one-shot HSE06 on r²SCAN+rVV10 orbitals and geometries predicts that an unsupported 6-cation-layer (100) slab cleaved from ferroelectric o-Hf₀.₅Zr₀.₅O₂ (Pca21) (polar c axis, alternating Hf and Zr planes, under -1.5% biaxial strain, clean surfaces) (remark: not checked against measurements; the k-mesh can miss a band edge) has an ionisation energy (polarization's positive face) of 8.31 eV, an ionisation energy (polarization's negative face) of 8.51 eV, an electron affinity (polarization's positive face) of 3.10 eV, an electron affinity (polarization's negative face) of 3.29 eV and a theoretical band gap (counting any surface states) of 5.21 eV.